HSE06 gives Cl on Se's site in 2H-WSe2 (space group P63/mmc) (2H polytype, at the measured lattice, charge +1, C3v symmetry) an average distance between the defect Cl atom and 3 neighboring W atoms of 2.451 angstrom.